{"formula": "a-In–Ga–Zn–O with cation ratio In:Ga:Zn = 1:4:1", "case": "H atom (neighbours Zn at 1.70 Å (which has 3 O), In at 2.04 Å (4 O); nearest O at 2.66 and 2.71 Å) at an O vacancy holding one H (charge 0; as H on metal; the missing O was bonded to 1 In, 1 Ga and 1 Zn; nearest metals Ga at 1.7 Å, In at 1.8 Å, Zn at 2.1 Å, Ga at 3.5 Å and Zn at 3.6 Å)", "xc": "LAK on r2SCAN geometries", "remark": "a learned potential made the glass; it may ionize in a larger cell; this form is never the stable one in HSE06", "s contribution to the local spin moment in the PAW sphere [electrons]": 0.071}